First-principles data

Al3Fe5 (Cmmm, #65), -1.5% uniaxial strain along [001]; GGA-PBEsol; density of states within about 0.2 eV of the Fermi level 0.951 states/eV per atom; spin polarisation near the Fermi level -33.61 %; largest spin moment on one atom 1.993 μB; energy relative to the unstrained cell 2.555 meV/atom; uniaxial stress, positive in tension -5.020 GPa
titanium(III) nitride (P-6m2, #187); LDA; density of states within about 0.2 eV of the Fermi level 0.949 states/eV per atom; mean Fermi velocity 2.361 10⁵ m/s; largest spin moment on one atom 0.000 μB
V2CrP6 (P6/mmm); TM; density of states within about 0.2 eV of the Fermi level 0.926 states/eV per atom
AlZnNi4Ti2 (P-3m1, #164); BEEF-vdW; density of states within about 0.2 eV of the Fermi level 0.848 states/eV per atom